With PBEsol, we obtain for HfO2: the (−111) surface of monoclinic HfO2 with 1 O and 4 H added, structure 3f4ec0 an E − E_initial of -2.29 eV.